First-principles data

1. adsorbate-free Cu(111), reaction OH* → O* + H* (ligand's decomposition on a metal; following H2O → OH* + H), slab model with a 0.88 nm² lateral cell: transition-state theory on RPBE//r2SCAN+rVV10 (remark: not checked against measurements) log10 of the rate constant of crossing the barrier in s⁻¹ (100 °C) -6.8, log10 of the rate constant of crossing the barrier in s⁻¹ (200 °C) -2.6, log10 of the rate constant of crossing the barrier in s⁻¹ (300 °C) 0.1, log10 of the rate constant of crossing the barrier in s⁻¹ (400 °C) 2.0
2. Ni₂Si (Pnma, No. 62), freestanding (100) thin film (t = 0.49 nm), atomic layers: 12, termination: Ni on both faces, as-cut spacing to next Ni layer: 0.63 Å, temperature: 300 K, transport direction: [010]: RPBE on rescaled r2SCAN geometries (remark: not checked against measurements) ballistic conductance per width (Fermi level shifted by +0.1 eV) 4.46 G₀/nm
3. amorphous In-Ga oxide (In:Ga = 1:1), nearest metal to an H on metal at an O vacancy holding one H (charge +1): LAK ΔSCF on r2SCAN geometries (remark: not checked against measurements; a learned potential made the glass; without the cell's charged background, about 0.2 eV higher per unit of positive charge; some sites include a lasting rearrangement of the glass) core-level Ga 2p binding-energy shift (relative to its element's mean in the defect-free film, mean over 17 sites where that is Ga) 0.16 eV, core-level Ga 2p binding-energy shift (relative to its element's mean in the defect-free film, lowest of 17 sites where that is Ga) -0.29 eV, core-level Ga 2p binding-energy shift (relative to its element's mean in the defect-free film, highest of 17 sites where that is Ga) 0.83 eV, core-level Ga 2p binding-energy shift (relative to its element's mean in the defect-free film, mean over the 10 sites where it's bonded to 3 O and 1 H) 0.17 eV, core-level Ga 2p binding-energy shift (relative to its element's mean in the defect-free film, mean over the 7 sites where it's bonded to 4 O and 1 H) 0.14 eV
4. zinc-blende Si₀.₅Ge₀.₅, iron substituting for silicon, an ordered alloy, charge -2, spin 2, about Td symmetry, nucleus: Ge with 3 Si at 2.38 to 2.39 Å and 1 Fe at 2.43 Å, 2.43 Å from the atom with the most spin, mean of 4 alike: HSE06 net spin on the atom (in its Voronoi cell) 0.097 electrons, net s spin on the atom (in its PAW sphere) 0.008 electrons, net p spin on the atom (in its PAW sphere) 0.027 electrons, net d spin on the atom (in its PAW sphere) 0.006 electrons
5. the reaction Ru(Me-amd)2(CO)2* → Ru(Me-amd)2(CO)* + CO* on Al-terminated RuAl(100) precovered with 1.9 Me-amd per nm², 1.61 nm² cell, Me-amd: N,N'-dimethylacetamidinate: optB88-vdW//rev-vdW-DF2 (remark: the same calculation in rev-vdW-DF2 missed its lab check on clean surfaces' barriers; any barrier to entering the layer is left out; DFT didn't follow the whole path) energy of the transition state relative to the gas-phase reactant -1.46 eV
6. surface-fluorinated monoclinic HfO₂(1̄11) (F areal density 18.3 nm⁻²), recoil ejection of F from the surface, F on top of the slab with 1 F-Hf bond to the surface, kicked 50° off the outward normal along a random unobstructed azimuth, 1.31 nm² lateral cell, 0 K: RPBE on r2SCAN geometries (remark: not checked against measurements) frozen-atom removal energy (to take neutral F far away with every atom frozen) 6.79 eV
7. ferroelectric LiNbO₃, gadolinium substituting for niobium: DD-RSH-CAM (remark: 4f levels left out) transition level above valence band (+4/-2) 2.23 eV, transition level below conduction band (+4/-2) 3.96 eV
8. monoclinic ZrO₂ (P2₁/c, No. 14), niobium-vacancy pair (Nb_{Zr}–V_{O}), charge -2, spin 1/2, on the O site with 4 Zr at a mean 2.21 Å, about C1 symmetry, nucleus: Zr with 6 O at 2.02 to 2.35 Å, 3.13 Å from the atom with the most spin: DD-PBE0 on HSE06 geometries (remark: not checked against measurements; the sign means little, as η is near 1) quadrupole coupling eQVzz/h of ⁹¹Zr 21.4 MHz